the aqueous equilibrium [Sb(H2PO4)(OH)2(H2O)2] + H3PO4 ⇌ [Sb(H2PO4)2(OH)(H2O)] + 2 H2O (ligand, in any protonation state: phosphate) was studied in ωB97M-V/SMD//B3LYP-D4 with no outer waters (remark: not checked against measurements, and ωB97M-V/SMD's mean absolute error on binding constants is 9.3 log units), where its log10 of the equilibrium constant at 25 °C equals 4.5 and its standard Gibbs energy of reaction at 25 °C equals -25.9 kJ/mol. the complexation reaction [As(C2H4NO2)(OH)2] + C2H5NO2 ⇌ [As(C2H4NO2)2(OH)] + H2O in aqueous medium (ligand, in any protonation state: glycinate) was studied in ωB97M-V/SMD//B3LYP-D4 with no outer waters (remark: not checked against measurements, and ωB97M-V/SMD's mean absolute error on binding constants is 9.3 log units), where its log10 of the equilibrium constant at 25 °C equals -4.2 and its standard Gibbs energy of reaction at 25 °C equals 23.8 kJ/mol. the aqueous equilibrium [Ti(OH)4(H2O)2] + NH3 ⇌ [Ti(NH3)(OH)4(H2O)] + H2O was studied in PBE0-D3(BJ)/SMD//B3LYP-D4 with 12 explicit outer waters (remark: not checked against measurements, and ωB97M-V/SMD's mean absolute error on binding constants is 2.5 log units; a structure keeps a stray imaginary mode), where its log10 of the equilibrium constant at 25 °C equals 4.6. Within ωB97M-V/SMD//B3LYP-D4 with no outer waters, the aqueous equilibrium [Zr(C5H7O2)(OH)(H2O)4]²⁺ + C5H8O2 ⇌ [Zr(C5H7O2)2(H2O)4]²⁺ + H2O (ligand, in any protonation state: acetylacetonate) (remark: not checked against measurements, and ωB97M-V/SMD's mean absolute error on binding constants is 9.3 log units) is found to have a log10 of the equilibrium constant at 25 °C of 5.6 and a standard Gibbs energy of reaction at 25 °C of -31.9 kJ/mol. Within ωB97M-V/SMD//B3LYP-D4 with 12 explicit outer waters plus a DLPNO-CCSD(T) correction found without them, the reaction [Zr(OH)4(H2O)2] + C6H6O3 ⇌ [Zr(C6H5O3)(OH)3(H2O)] + 2 H2O in aqueous solution (ligand, in any protonation state: maltolate) (remark: not checked against measurements, and ωB97M-V/SMD's mean absolute error on binding constants is 2.5 log units) is found to have a log10 of the equilibrium constant at 25 °C of 7.5. the solution-phase exchange [WO2(HPO4)(OH)(H2O)2]⁻ + H3PO4 ⇄ [WO2(H2PO4)2(OH)(H2O)]⁻ + H2O (solvent: water) (ligand, in any protonation state: phosphate) was studied in r²SCAN-D4/SMD//B3LYP-D4 with 12 explicit outer waters (remark: not checked against measurements, and ωB97M-V/SMD's mean absolute error on binding constants is 2.5 log units), where its log10 of the equilibrium constant at 25 °C equals -3.1. the reaction [MoO(OH)3(H2O)] + C6H6O2 ⇌ [MoO(C6H4O2)(OH)(H2O)] + 2 H2O in aqueous solution (ligand, in any protonation state: catecholate) was studied in PBE0-D3(BJ)/SMD//B3LYP-D4 with no outer waters (remark: not checked against measurements, and ωB97M-V/SMD's mean absolute error on binding constants is 9.3 log units), where its log10 of the equilibrium constant at 25 °C equals 5.2. the complexation reaction [WO(OH)3(H2O)2] + C2H4O2 ⇌ [WO(C2H3O2)(OH)2(H2O)2] + H2O in aqueous medium (ligand, in any protonation state: acetate) was studied in PBE0-D3(BJ)/SMD//B3LYP-D4 with 12 explicit outer waters (remark: not checked against measurements, and ωB97M-V/SMD's mean absolute error on binding constants is 2.5 log units), where its log10 of the equilibrium constant at 25 °C equals 2.8. the aqueous equilibrium [Ge(OH)5]⁻ + C2H5NO2 ⇌ [Ge(C2H3NO2)(OH)3]⁻ + 2 H2O (ligand, in any protonation state: acetohydroxamate) was studied in ωB97M-V/SMD//B3LYP-D4 with no outer waters (remark: not checked against measurements, and ωB97M-V/SMD's mean absolute error on binding constants is 9.3 log units), where its log10 of the equilibrium constant at 25 °C equals 6.4 and its standard Gibbs energy of reaction at 25 °C equals -36.4 kJ/mol. the complexation reaction [CrO2(OH)2] + C3H4O4 ⇌ [CrO2(C3H3O4)(OH)] + H2O in aqueous medium (ligand, in any protonation state: malonate) was studied in PBE0-D3(BJ)/SMD//B3LYP-D4 with no outer waters (remark: not checked against measurements, and ωB97M-V/SMD's mean absolute error on binding constants is 9.3 log units), where its log10 of the equilibrium constant at 25 °C equals -4.8. Within ωB97M-V/C-PCM//B3LYP-D4 with no outer waters, the aqueous equilibrium [Sb(OH)6]⁻ + C2H5NO2 ⇌ [Sb(C2H4NO2)(OH)5]⁻ + H2O (ligand, in any protonation state: glycinate) (remark: not checked against measurements, and ωB97M-V/SMD's mean absolute error on binding constants is 9.3 log units) is found to have a log10 of the equilibrium constant at 25 °C of -0.2. Within PBE0-D3(BJ)/SMD//B3LYP-D4 with no outer waters, the substitution equilibrium [WO3(C6H4O2)(H2O)]²⁻ + C6H6O2 ⇄ [WO2(C6H4O2)2]²⁻ + 2 H2O in aqueous medium (ligand, in any protonation state: catecholate) (remark: not checked against measurements, and ωB97M-V/SMD's mean absolute error on binding constants is 9.3 log units) is found to have a log10 of the equilibrium constant at 25 °C of 7.8. the aqueous equilibrium [MoO4]²⁻ + C7H6O3 ⇌ [MoO3(C7H4O3)(H2O)]²⁻ (ligand, in any protonation state: salicylate) was studied in LC-ωPBE-D3(BJ)/SMD//B3LYP-D4 with no outer waters (remark: not checked against measurements, and ωB97M-V/SMD's mean absolute error on binding constants is 9.3 log units), where its log10 of the equilibrium constant at 25 °C equals -0.1. Within PBE0-D3(BJ)/SMD//B3LYP-D4 with no outer waters, the solution-phase exchange [Te(C3H2O4)(OH)5]⁻ + C3H4O4 ⇄ [TeO(C3H3O4)2(OH)3]⁻ + H2O (solvent: water) (ligand, in any protonation state: malonate) (remark: not checked against measurements, and ωB97M-V/SMD's mean absolute error on binding constants is 9.3 log units) is found to have a log10 of the equilibrium constant at 25 °C of -5.1. the reaction of aqueous ReO3(OH)(H2O) with C2H2O4 to form ReO3(C2HO4)(H2O)2 (ligand, in any protonation state: oxalate) was studied in ωB97M-V/SMD//B3LYP-D4 with no outer waters (remark: not checked against measurements, and ωB97M-V/SMD's mean absolute error on binding constants is 9.3 log units), where its log10 of the equilibrium constant at 25 °C equals -3.8 and its standard Gibbs energy of reaction at 25 °C equals 21.7 kJ/mol. the complexation reaction [As(C2H3O2)(OH)2] + C2H4O2 ⇌ [As(C2H3O2)2(OH)] + H2O in aqueous medium (ligand, in any protonation state: acetate) was studied in LC-ωPBE-D3(BJ)/SMD//B3LYP-D4 with no outer waters (remark: not checked against measurements, and ωB97M-V/SMD's mean absolute error on binding constants is 9.3 log units), where its log10 of the equilibrium constant at 25 °C equals -4.0.